## C15b HfNi<sub>5</sub>
HSE results
calculated band gap: 0.00 eV

## InCl<sub>2</sub>Br in C2/m
r2SCAN+D3(BJ) results
formation energy: -1.38 eV/atom